Formula  Symmetry  Case  Functional  Remark  Result
4H-SiC  -  interstitial tantalum atom, 4H polytype, +3 charge state, defect concentration 1×10²⁰ cm⁻³, free-carrier scattering neglected  PBEsol (partly with r2SCAN force constants) + T-matrix and Boltzmann transport  the same calculation in r2SCAN missed its lab check on dopants that give free carriers; the defect's scattering is probably a little low; from a small supercell, whose images affect the defect strongly  average defect scattering rate of 2 THz phonons from the force-constant difference alone 0.45 ns⁻¹; average defect scattering rate of 3 THz phonons from the force-constant difference alone 2.9 ns⁻¹; average defect scattering rate of 4 THz phonons from the force-constant difference alone 13 ns⁻¹; average defect scattering rate of 6 THz phonons from the force-constant difference alone 120 ns⁻¹; average defect scattering rate of 8 THz phonons from the force-constant difference alone 170 ns⁻¹; average defect scattering rate of 12 THz phonons from the force-constant difference alone 210 ns⁻¹
wurtzite ZnO  -  interstitial iron atom, defect conc. 1E20/cm3, q = +3, 5 unpaired e⁻, excl. free-carrier scattering  PBEsol (partly with r2SCAN force constants) + T-matrix and Boltzmann transport  the same calculation in r2SCAN missed its lab check on dopants that give free carriers; the defect's scattering is probably a little low; leaves out scattering by the defect's spin or reorientation  average defect scattering rate of 1.5 THz phonons from the force-constant difference alone 23 ns⁻¹; average defect scattering rate of 2 THz phonons from the force-constant difference alone 140 ns⁻¹; average defect scattering rate of 3 THz phonons from the force-constant difference alone 120 ns⁻¹; average defect scattering rate of 4 THz phonons from the force-constant difference alone 140 ns⁻¹
cubic InAs  #216  interstitial magnesium atom, charge state +2, free-carrier scattering neglected, defect concentration 1 × 10²⁰ cm⁻³  HSE06 (partly with r2SCAN force constants) + T-matrix and Boltzmann transport  the same calculation in r2SCAN missed its lab check on dopants that give free carriers; the defect's scattering is probably a little low  average defect scattering rate of 0.5 THz phonons from the force-constant difference alone 0.027 ns⁻¹; average defect scattering rate of 1 THz phonons from the force-constant difference alone 1.1 ns⁻¹; average defect scattering rate of 1.5 THz phonons from the force-constant difference alone 30 ns⁻¹; average defect scattering rate of 2 THz phonons from the force-constant difference alone 76 ns⁻¹
wurtzite GaN  -  tungsten on the gallium site, defect conc. 1E20/cm3, q = +1, 2 unpaired e⁻, excl. free-carrier scattering  r2SCAN + T-matrix and Boltzmann transport  this method missed its lab check on dopants that give free carriers; the defect's scattering is probably a little low; leaves out scattering by the defect's spin or reorientation  average defect scattering rate of 1 THz phonons from the force-constant difference alone 0.071 ns⁻¹; average defect scattering rate of 1.5 THz phonons from the force-constant difference alone 0.39 ns⁻¹; average defect scattering rate of 2 THz phonons from the force-constant difference alone 1.4 ns⁻¹; average defect scattering rate of 3 THz phonons from the force-constant difference alone 16 ns⁻¹; average defect scattering rate of 4 THz phonons from the force-constant difference alone 48 ns⁻¹; average defect scattering rate of 6 THz phonons from the force-constant difference alone 23 ns⁻¹
ZnInGaO₄  #160  silver on the zinc site, ordered host, 1×10²⁰ defects per cm³ in charge state +1, excluding free-carrier scattering  HSE06 (partly with r2SCAN force constants) + T-matrix and Boltzmann transport  the same calculation in r2SCAN missed its lab check on dopants that give free carriers; the defect's scattering is probably a little low; the real, disordered material conducts heat much less well  average defect scattering rate of 0.5 THz phonons from the force-constant difference alone 0.045 ns⁻¹; average defect scattering rate of 1 THz phonons from the force-constant difference alone 0.80 ns⁻¹; average defect scattering rate of 1.5 THz phonons from the force-constant difference alone 5.7 ns⁻¹; average defect scattering rate of 2 THz phonons from the force-constant difference alone 39 ns⁻¹; average defect scattering rate of 3 THz phonons from the force-constant difference alone 66 ns⁻¹; average defect scattering rate of 4 THz phonons from the force-constant difference alone 56 ns⁻¹
sphalerite ZnSe  -  aluminum on the zinc site, charge state +1, free-carrier scattering neglected, defect concentration 1 × 10²⁰ cm⁻³  r2SCAN + T-matrix and Boltzmann transport  this method missed its lab check on dopants that give free carriers; the defect's scattering is probably a little low  average defect scattering rate of 0.5 THz phonons from the force-constant difference alone 0.0053 ns⁻¹; average defect scattering rate of 1 THz phonons from the force-constant difference alone 0.10 ns⁻¹; average defect scattering rate of 1.5 THz phonons from the force-constant difference alone 1.4 ns⁻¹; average defect scattering rate of 2 THz phonons from the force-constant difference alone 13 ns⁻¹; average defect scattering rate of 3 THz phonons from the force-constant difference alone 40 ns⁻¹
beta-Ga₂O₃  -  chromium on the gallium site, octahedral Ga site, charge state +1, 2 unpaired electrons, no free-carrier scattering, 1×10²⁰ cm⁻³  PBEsol (partly with r2SCAN force constants) + T-matrix and Boltzmann transport  the same calculation in r2SCAN missed its lab check on dopants that give free carriers; the defect's scattering is probably a little low; leaves out scattering by the defect's spin or reorientation; the change in the bonds probably reaches beyond the atoms calculated; sensitive to a small gap between the defect's levels  average defect scattering rate of 1.5 THz phonons from the force-constant difference alone 2.5 ns⁻¹; average defect scattering rate of 2 THz phonons from the force-constant difference alone 12 ns⁻¹; average defect scattering rate of 3 THz phonons from the force-constant difference alone 49 ns⁻¹; average defect scattering rate of 4 THz phonons from the force-constant difference alone 38 ns⁻¹; average defect scattering rate of 6 THz phonons from the force-constant difference alone 50 ns⁻¹
α-Al₂O₃  -  bismuth on the aluminum site, charge state +2, free-carrier scattering neglected, defect concentration 1 × 10²⁰ cm⁻³  PBEsol (partly with r2SCAN force constants) + T-matrix and Boltzmann transport  the same calculation in r2SCAN missed its lab check on dopants that give free carriers; the defect's scattering is probably a little low  average defect scattering rate of 2 THz phonons from the force-constant difference alone 0.42 ns⁻¹; average defect scattering rate of 3 THz phonons from the force-constant difference alone 2.3 ns⁻¹; average defect scattering rate of 4 THz phonons from the force-constant difference alone 8.4 ns⁻¹; average defect scattering rate of 6 THz phonons from the force-constant difference alone 82 ns⁻¹; average defect scattering rate of 8 THz phonons from the force-constant difference alone 130 ns⁻¹; average defect scattering rate of 12 THz phonons from the force-constant difference alone 160 ns⁻¹